First-principles data

formula	space group	system	functional	remark	result
4H-SiC	P63mc	C on Si's site next to Cl on C's site, 4H polytype, charge +2, spin 1/2, on the hexagonal site of Si and the quasi-cubic site of C, about Cs symmetry, nucleus: C with 4 Si at 1.88 to 1.89 Å, 4.35 Å from the atom with the most spin, mean of 2 alike	DD-PBE0 on HSE06 geometries	-	A_iso(¹³C) 22.5 MHz; dipolar ¹³C hyperfine coupling constant T (A∥ = a_iso + 2T) 1.53 MHz; Voronoi atomic spin population ρ 0.017 electrons
cubic diamond (C)	-	B–Sn defect pair (B(C)–Sn(C)), charge 0, spin 1/2, about C3v symmetry, nucleus: C with 4 C at 1.52 to 1.55 Å, 2.21 Å from the atom with the most spin, mean of 3 alike	r2SCAN on HSE06 geometries	in a test radical the isotropic part was over 25% off the all-electron value	A_iso(¹³C) 40.2 MHz; dipolar ¹³C hyperfine coupling constant T (A∥ = a_iso + 2T) 5.50 MHz